DFT results

Compound  System  Theory  Remark  ¹⁷O quadrupolar coupling constant C_Q [MHz]
amorphous InGaZnO4 (cooled at 3 K/ps)  O atom (bonded to 1 In and 3 Zn; 3.21 Å from the defect) at an O vacancy holding two H (charge +2; as one H on metal and a hydroxyl; the missing O was bonded to 3 In and 1 Zn; nearest metals In at 2.1 Å, In at 2.1 Å, In at 2.6 Å, Zn at 2.7 Å and Ga at 3.2 Å)  HSE06 on r2SCAN geometries  such values missed their lab check; a learned potential made the glass  -3.22